{"compound": "freestanding ZrO₂ membrane with (112) faces and 8 cation layers, derived from the tetragonal P42/nmc polymorph", "system": "indexed on a 3.6 × 3.6 × 5.2 Å cell, with 1 HCl taken up on each face per 37 Å² cell", "method": "r2SCAN+rVV10", "remark": "not checked against measurements; it may have no barrier to the lower form; sensitive to the arrangement of H; only metastable", "(d_1,2 − d_bulk)/d_bulk for cation planes numbered from the face with higher E_vac [%]": -7.6, "(d_2,3 − d_bulk)/d_bulk for cation planes numbered from the face with higher E_vac [%]": 3.8, "(d_3,4 − d_bulk)/d_bulk for cation planes numbered from the face with higher E_vac [%]": -0.1, "(d_4,5 − d_bulk)/d_bulk for cation planes numbered from the face with higher E_vac [%]": -0.3, "(d_5,6 − d_bulk)/d_bulk for cation planes numbered from the face with higher E_vac [%]": -0.1, "(d_6,7 − d_bulk)/d_bulk for cation planes numbered from the face with higher E_vac [%]": 3.8}
{"compound": "a free-standing (112) film of 8 cation layers cut from tetragonal (P42/nmc) HfO2", "system": "indexed on a 3.6 × 3.6 × 5.2 Å cell, with 3 NH3 taken up on each face per 36 Å² cell", "method": "r2SCAN+rVV10", "remark": "not checked against measurements; the film left that phase as it relaxed, and what it became depends on the search", "cation layer 1–2 spacing change vs. bulk (layer 1 at surface, avg. of both sides) [%]": -17.7, "cation layer 2–3 spacing change vs. bulk (layer 1 at surface, avg. of both sides) [%]": 16.2, "cation layer 3–4 spacing change vs. bulk (layer 1 at surface, avg. of both sides) [%]": -14.0, "cation layer 4–5 spacing change vs. bulk (layer 1 at surface, avg. of both sides) [%]": 14.6}